First-principles data

LAK on r²SCAN geometries run on amorphous oxide with a metal composition of In:Ga:Zn = 1:2:1, Zn atom (bonded to 4 O at 1.90 to 2.14 Å), pristine structure from quench run 3 (remark: such values missed their lab check; a learned potential made the glass; the sign means little, as η is near 1) finished: quadrupole coupling C_Q of ⁶⁷Zn = -25.0 MHz
LAK on r²SCAN geometries run on amorphous oxide with a metal composition of In:Ga:Zn = 1:1:4, Zn atom (bonded to 4 O at 1.96 to 2.05 Å) (the higher in coupling of 2 such), pristine structure from quench run 4 (remark: such values missed their lab check; a learned potential made the glass) finished: quadrupole coupling C_Q of ⁶⁷Zn = 25.3 MHz
HSE06 on r²SCAN geometries run on amorphous oxide with a metal composition of In:Ga:Zn = 2:1:2, Zn atom (bonded to 4 O; 2.99 Å from the defect) at an O vacancy holding one H (charge -1; as H on metal; the missing O was bonded to 2 In and 2 Zn; nearest metals In at 2.2 Å, In at 2.2 Å, Zn at 2.5 Å, Zn at 2.9 Å and Zn at 3.0 Å) (remark: such values missed their lab check; a learned potential made the glass; it may ionize in a larger cell; metals trap two of the electrons, and in HSE06 such forms are almost never as stable as charge +1; includes a lasting rearrangement of the glass) finished: quadrupole coupling C_Q of ⁶⁷Zn = 25.7 MHz
DFT-r2SCAN run on non-crystalline InGaZnO4 formed by cooling at 270 kelvin per picosecond, Zn atom (bonded to 5 O at 2.05 to 2.11 Å), pristine structure from quench run 7 (remark: such values missed their lab check; a learned potential made the glass) finished: quadrupole coupling C_Q of ⁶⁷Zn = 14.6 MHz, field-gradient asymmetry η = 0.35
DFT-r2SCAN run on amorphous oxide with a metal composition of In:Ga:Zn = 1:1:2, Zn atom (bonded to 3 O; 3.35 Å from the defect) at an O vacancy (charge +2; the missing O was bonded to 1 In, 1 Ga and 2 Zn; nearest metals Zn at 2.4 Å, Zn at 2.4 Å, Ga at 2.6 Å, Zn at 3.3 Å and Ga at 3.4 Å) (remark: such values missed their lab check; a learned potential made the glass; includes a lasting rearrangement of the glass) finished: quadrupole coupling C_Q of ⁶⁷Zn = 47.9 MHz, field-gradient asymmetry η = 0.61
HSE06 on r²SCAN geometries run on indium zinc oxide (amorphous, 1 In per 1 Zn), Zn atom (bonded to 4 O; 2.25 Å from the defect) at an O vacancy holding one H (charge -1; as H on metal; the missing O was bonded to 4 In; nearest metals In at 1.9 Å, In at 2.1 Å, In at 2.3 Å, In at 2.6 Å and Zn at 3.1 Å) (remark: such values missed their lab check; a learned potential made the glass; it may ionize in a larger cell; metals trap two of the electrons, and in HSE06 such forms are almost never as stable as charge +1) finished: quadrupole coupling C_Q of ⁶⁷Zn = 16.1 MHz
DFT-r2SCAN run on amorphous oxide with a metal composition of In:Ga:Zn = 1:3:2, Zn atom (bonded to 4 O; 2.58 Å from the defect) at an O vacancy holding one H (charge +1; as H on metal; the missing O was bonded to 1 In, 1 Ga and 2 Zn; nearest metals Ga at 1.8 Å, Zn at 1.9 Å, In at 2.4 Å, Zn at 2.6 Å and Ga at 3.6 Å) (remark: such values missed their lab check; a learned potential made the glass) finished: quadrupole coupling C_Q of ⁶⁷Zn = 26.1 MHz, field-gradient asymmetry η = 0.85
LAK on r²SCAN geometries run on amorphous oxide with a metal composition of In:Ga:Zn = 5:1:6, Zn atom (bonded to 4 O; to 5 O without the defect; 2.34 Å from the defect) at an O vacancy (charge 0; the missing O was bonded to 2 In and 2 Zn; nearest metals Zn at 2.1 Å, In at 2.3 Å, Zn at 2.3 Å, In at 2.5 Å and Zn at 2.9 Å) (remark: such values missed their lab check; a learned potential made the glass; it may ionize in a larger cell) finished: quadrupole coupling C_Q of ⁶⁷Zn = 46.4 MHz
DFT-r2SCAN run on indium zinc oxide (amorphous, 1 In per 5 Zn), Zn atom (with a share of the trapped electrons; neighbours O at 1.93, 2.01 and 2.13 Å; nearest metal Zn at 2.66 Å; 1.6 Å from the defect) at an O vacancy (charge 0; the missing O was bonded to 1 In and 3 Zn; nearest metals Zn at 1.6 Å, Zn at 1.7 Å, In at 2.2 Å, Zn at 2.6 Å and Zn at 3.1 Å) (remark: such values missed their lab check; a learned potential made the glass) finished: quadrupole coupling C_Q of ⁶⁷Zn = -17.0 MHz, field-gradient asymmetry η = 0.62
HSE06 on r²SCAN geometries run on indium zinc oxide (amorphous, 1 In per 3 Zn), Zn atom (neighbours O at 1.86, 1.92 and 2.01 Å; nearest metal Zn at 2.91 Å; 2.82 Å from the defect) at interstitial H (charge +1; as a hydroxyl; nearest metals Zn at 2.3 Å, In at 2.7 Å, Zn at 2.7 Å, Zn at 2.8 Å and In at 2.8 Å) (remark: such values missed their lab check; a learned potential made the glass) finished: quadrupole coupling C_Q of ⁶⁷Zn = 42.6 MHz, field-gradient asymmetry η = 0.48
LAK on r²SCAN geometries run on amorphous In-Ga-Zn oxide (In:Ga:Zn = 4:2:3), Zn atom (bonded to 4 O at 1.93 to 2.00 Å) (the higher in coupling of 2 such), defect-free, quenched sample 3 (remark: such values missed their lab check; a learned potential made the glass) finished: quadrupole coupling C_Q of ⁶⁷Zn = 13.2 MHz